DFT results

compound	symmetry	case	method	remark	substitution energy [eV]
rhombohedral GaLa3O	R-3m	sulfur incorporated on the oxygen sublattice, on 1 of 7 sublattice sites	GGA-PBEsol	-	3.28
hexagonal ZnTi2N	P63/mmc	antimony incorporated on the zinc sublattice, on 1 of 8 sublattice sites	r2SCAN+SOC	doubtful: it includes the strain energy of another functional's geometry	-1.16
rhombohedral BiSr3O6	R-3	antimony incorporated on the bismuth sublattice, on 1 of 4 sublattice sites	GGA-PBEsol	-	-2.51
TaIr	Pmma	Sc substituting for Ta (site 2 of 2), 1 in 12	PET-OMat-S (machine-learned potential)	-	-0.24
GaAl3Sb4	Amm2	As substituting for Sb (next to 4 Al), 1 in 16	WC	doubtful: it includes the strain energy of another functional's geometry	-0.52
triclinic K2HZnSbS4	P-1	barium incorporated on the potassium sublattice (9-fold site), on 1 of 8 sublattice sites	r²SCAN	doubtful: a missing or small moment may come from starting with too little spin, or none	-0.69
hexagonal Mn3Ge	P63/mmc	W substituting for Ge, 1 in 6	HSE	doubtful: it includes the strain energy of another functional's geometry	3.04
orthorhombic ordered Ga0.125Al0.875As	Amm2	mercury incorporated on the aluminum sublattice (site 4 of 4), on 1 of 21 sublattice sites	GGA-PBEsol	doubtful	1.81
Pb4SnS2Se3	R3m	Bi substituting for Se (site 3 of 3), 1 in 12	PET-MAD-S 1.6 (machine-learned potential)	-	1.88
rhombohedral Ba3SeO6	R-3	cesium incorporated on the barium sublattice (6-fold site), on 1 of 9 sublattice sites	LAK	doubtful: it includes the strain energy of another functional's geometry	4.93
Ca6IrAg5	C2/m	Pt substituting for Ag (next to 8 Ca), 1 in 15	r2SCAN+SOC	doubtful: it includes the strain energy of another functional's geometry	-1.27
tetragonal Al4CoMn3	P4/mmm	cadmium incorporated on the aluminum sublattice (12-fold site), on 1 of 16 sublattice sites	AM05	doubtful: it includes the strain energy of another functional's geometry	1.63
CaAgF4	I4/mcm	Cl substituting for F, 1 in 16	r²SCAN	-	2.30
monoclinic TiZr5HfN7	Cm	oxygen incorporated on the nitrogen sublattice (site 6 of 7), on 1 of 21 sublattice sites	GGA-PBEsol	-	-1.40
Hf2Ru6B	Fm-3m	Ga substituting for B, 1 in 4	r²SCAN	-	3.06
hexagonal GeI2	P63mc	gold incorporated on the germanium sublattice, on 1 of 8 sublattice sites	SevenNet-l3i5 (machine-learned potential)	doubtful: it includes the strain energy of another functional's geometry	1.06
trigonal VTaN	P3m1	niobium incorporated on the tantalum sublattice, on 1 of 9 sublattice sites	HSE	-	0.01
orthorhombic Cu3Ni4Ti	Fmmm	vanadium incorporated on the titanium sublattice, on 1 of 4 sublattice sites	r²SCAN	-	0.84
anti-CdI2-type Ti2O	-	boron incorporated on the oxygen sublattice, on 1 of 9 sublattice sites	r2SCAN+D3(BJ)	-	4.90
hexagonal SrP	P-62m	selenium incorporated on the phosphorus sublattice (site 1 of 2), on 1 of 18 sublattice sites	GGA-PBEsol	-	-0.48
monoclinic In5N2As3	Cm	silicon incorporated on the nitrogen sublattice, on 1 of 6 sublattice sites	PET-OMat-S (machine-learned potential)	-	0.49
tetragonal IrBa2O4	I4/mmm	selenium incorporated on the oxygen sublattice (next to 1 Ir), on 1 of 20 sublattice sites	SevenNet-l3i5 (machine-learned potential)	-	2.50
monoclinic GaSr3Sb3	P21/c	zinc incorporated on the gallium sublattice (site 1 of 2), on 1 of 8 sublattice sites	r²SCAN	doubtful	0.15
tetragonal AlRh6V	P4/mmm	gold incorporated on the rhodium sublattice (site 2 of 2), on 1 of 24 sublattice sites	r²SCAN	-	0.52